{"formula": "BiMg2MnO6", "sg": "P1, triclinic", "xc": "r2SCAN+U", "shear modulus [GPa]": 80, "Young's modulus [GPa]": 203}